C interstitial defect in the vicinity of the nitrided SiO2/4H-SiC{0001} polar-face interface, 0.6 Å into the amorphous SiO2 from interface 2, the C face, (000-1), of 4H-SiC against nitrided SiO2, bonded to 1 C + 1 O at charge +2, bonded to 1 C + 1 O + 1 Si at charge -2
functional: HISS
remark: one site in one model; includes a wider rearrangement of the stack; the same calculation in HSE06 missed its lab check
+2/0 trap level above the valence band edge of 4H-SiC: 0.51 eV